bare α-Al2O3(0001), surface Al atom (bonded to 3 O, and to N of the adsorbate; 0.4 Å above the adsorbate-free surface's top heavy atom; one of 2 alike) beside the adsorbed product of the step Hf(NEtMe)4 → Hf(NEtMe)3* + NEtMe*, coverage 0.73 per nm²; PBEsol ΔSCF on r2SCAN+rVV10 geometries (remark: its lab check passed, but had no case like this; its calibration, in a metal, may not carry over; the product may have lower forms); Al 2p3/2 XPS binding energy referred to the vacuum level of the surface before adsorption and calibrated to a single measured peak: 78.01 eV